With r2SCAN+rVV10, we obtain for the reaction (O)2AlMe* + H2O → (O)2Al(OH)* + CH4 (co-reactant's ligand exchange; following O-H* + AlMe3 → O-AlMe2* + CH4 and then O-H* + O-AlMe2* → (O)2AlMe* + CH4; the grafted Al is bonded to two O and one OH of the surface) on hydroxylated α-Al2O3 substrate, (0001) face, bridging OH site density 15.3 nm⁻² (1.37 nm² cell) an Al-O bond length of the newly formed bond in the product of 1.73 angstrom.
With r2SCAN+rVV10, we obtain for the reaction O-H* + O-Al(NMe2)2* → (O)2Al(NMe2)* + HNMe2 (later ligand exchange; following O-H* + Al(NMe2)3 → O-Al(NMe2)2* + HNMe2; the grafted Al is bonded to one O and one OH of the surface) on non-crystalline SiO2 bearing 4.1 surface OH groups per nm² (1.45 nm² cell) (remark: may be largely strain; one patch of a glass that a learned potential made) a length of the newly formed Al–O bond in the product of 1.77 angstrom.
With r2SCAN+rVV10, we obtain for the reaction O-H* + AlMe2(OiPr) → O-AlMe(OiPr)* + CH4 (first ligand exchange) on OH-functionalized Si(100)-(2×1) with one OH/H pair on each dimer, identically oriented throughout the row (1.18 nm² cell) a length of the newly formed Al–O bond in the product of 1.69 angstrom.